Bi₂In₃Ca (C2/c); r²SCAN+rVV10; quadrupole coupling size (Bi): 334 MHz; highest NQR line (Bi): 55.4 MHz
RhZrHf (I4mm); r²SCAN (remark: metallic, and in good metals electrons carry most of the heat); bulk over shear modulus: 2.57; longitudinal sound speed: 4.55 km/s; transverse sound speed: 2.30 km/s; mean sound speed: 2.58 km/s; Debye temperature: 288 K; minimum lattice thermal conductivity: 0.72 W/(m K)
RbNbO₅AsCl (P4/nmm); r²SCAN; electron mass (in the ab plane): 2.3 m_e
Zn₄AgBa₅ (P4/mmm); r²SCAN; nearest neighbours (Ba–Zn): 3.53 Å; nearest neighbours (Ba–Ag): 3.55 Å
PbNa₄Ge₂Se₆ (C2); r²SCAN+rVV10; formation energy: -0.9 eV/atom
Mo₃SrBa₄O₁₂ (Immm); r²SCAN+U; mean Bader basin volume (Ba): 22.7 Å³; mean Bader basin volume (Sr): 13.9 Å³; mean Bader basin volume (Mo): 9.8 Å³; mean Bader basin volume (O): 13.3 Å³
Al₂HgO₄ (I4̄); r²SCAN; field gradient Vzz (O): -5.92 ×10²¹ V/m²; field gradient's asymmetry (O): 0.83; quadrupole coupling size (O): 3.67 MHz; highest NQR line (O): 0.998 MHz
ReLi₅O₆ (C2/m); r²SCAN; field gradient Vzz (Re): -6.31 ×10²¹ V/m²; field gradient's asymmetry (Re): 0.29; quadrupole coupling size (Re): 296 MHz; highest NQR line (Re): 87.4 MHz
ZrHg₃O₂F₆ (P3̄m1); r²SCAN+rVV10; energy above hull: 1 meV/atom; cohesive energy: 3.88 eV/atom; density: 6.51 g/cm³; formation energy with spin-orbit coupling: -2.272 eV/atom
Bi₅AgTe₈ (F4̄3m); r²SCAN+rVV10; electron density of states mass: 0.82 m_e; effective density of conduction states at 300 K: 1.9e+19 per cm³; distance to the next conduction band: 0.32 eV; hole mass: 1.2 m_e; hole density of states mass: 6.1 m_e; effective density of valence states at 300 K: 3.8e+20 per cm³
Cs2MgMnBr6 (R-3m); r²SCAN+U+rVV10; mean Bader basin volume (Cs): 37.6 Å³; mean Bader basin volume (Mg): 5.9 Å³; mean Bader basin volume (Mn): 12.0 Å³; mean Bader basin volume (Br): 36.9 Å³
SnPt₆Ba₂Sb (C2/m); r²SCAN; electrons per atom (filled shells, Sn 5p): 2.9; band centre from the Fermi level (filled shells, Sn 5p): -3.67 eV; electrons per atom (filled shells, Sb 5s): 1.6; band centre from the Fermi level (filled shells, Sb 5s): -10.55 eV; electrons per atom (filled shells, Sb 5p): 3.5; band centre from the Fermi level (filled shells, Sb 5p): -4.24 eV
InTeO₃Cl (P2₁/c); r²SCAN+rVV10; mean Bader basin volume (In): 12.0 Å³; mean Bader basin volume (Te): 17.2 Å³; mean Bader basin volume (Cl): 28.7 Å³; mean Bader basin volume (O): 13.4 Å³
Mg₂O₃H₃Cl (Pnma); r²SCAN; hole mass (along a): 2.2 m_e; hole mass (along c): 21 m_e; hole mass (along b): 33 m_e
Np₂KRb₃Te₆ (C2/m); r²SCAN+rVV10; volume: 40 Å³/atom
MoMnBa₂O₆ (R3̄m); r²SCAN+U; mean Bader charge (Ba): 1.62 e; mean Bader charge (Mn): 1.54 e; mean Bader charge (Mo): 2.86 e; mean Bader charge (O): -1.27 e
AlFe₃Y₂ (P6₃/mmc); r²SCAN; field gradient Vzz (Y): 0.20 ×10²¹ V/m²; field gradient's asymmetry (Y): 0.00; field gradient Vzz (Fe): -5.54 ×10²¹ V/m²; field gradient's asymmetry (Fe): 0.01; field gradient Vzz (Al): -1.01 ×10²¹ V/m²; field gradient's asymmetry (Al): 0.00
NbRb₃Po₂Se₂ (Fmm2); r²SCAN+rVV10 shifted to the HSE06 gap; refractive index at long wavelengths: 2.33; electronic permittivity: 5.44; refractive index at 589 nm: 2.79; birefringence at long wavelengths: 0.146; birefringence at 589 nm: 0.423; onset of direct absorption at 1 per μm: 1.86 eV
InPdMg (Pnma); r²SCAN; absorption of a small sphere in water (400 to 700 nm): 19 μm²/μm³; absorption of a small sphere in water (700 to 1350 nm): 4.1 μm²/μm³
NiFe₃Si (P2₁3); r²SCAN; plasma frequency: 2.76 eV; rms Fermi velocity: 2.19 ×10⁵ m/s; resistivity times mean free path: 17.6 ×10⁻¹⁶ Ω m²; spin polarisation of current: 42 %
GaZn₆Au (P1̄); r²SCAN; resistivity times mean free path along worst axis: 11.5 ×10⁻¹⁶ Ω m²
Ga₆PtY (P4/mmm); r²SCAN; colour CIELAB (L*): 82; colour CIELAB (a*): 0.00; colour CIELAB (b*): 1; colour CIELAB (C*): 1
AuRh₂Y₆Te₃ (C2/m); r²SCAN+rVV10; states at Fermi level with spin-orbit coupling: 0.46 per eV per atom
InRb₃O₃ (C2/m); r²SCAN; electron effective mass: 0.43 m_e